Simulation summary

1. H-capped (001) face of silicon with 2×1 periodicity, band of the rock of SiH2 bonded to two Si (the lower in wavenumber of 2 such; one mode per cell) at the reacting site before the step H* + H* → H2(g) (with both atoms from the first of two neighbouring top atoms that aren't dimerised (SiH-H and SiH-H); each site atom also has an outer H), slab model with a cell area of 2.4 nm²: rev-vdW-DF2 (remark: less sure, as it couples to atoms that were held) ν̃_harm 368 1/cm
2. α-cristobalite SiO2(101) with a single-silanol density of 4.9 nm⁻², loss peak (mostly the O-H stretch of weakly hydrogen-bonded OH bonded to Si) in the infrared difference spectrum (after less before, reacting groups only, field normal to the surface, 20 cm-1 line width) of the step O-HfCl3* + H2S → O-HfCl2(SH)* + HCl (earlier: HfCl4 binds at O-H and loses Cl as HCl), slab model with a cell area of 1.6 nm²: r2SCAN+rVV10 (remark: such values missed their lab check in r2SCAN+rVV10; the product may have lower forms) ν̃_harm 3634 1/cm